Simulation summary

According to DFT-HSE06, a neutral nitrogen antisite on the arsenic site (site 2 of 2) in GaAl2N2As [P3m1] (48-atom simulation cell, with respect to the elemental phases) (remark: doubtful: it includes the strain energy of another functional's geometry) has a defect formation energy of -1.67 eV.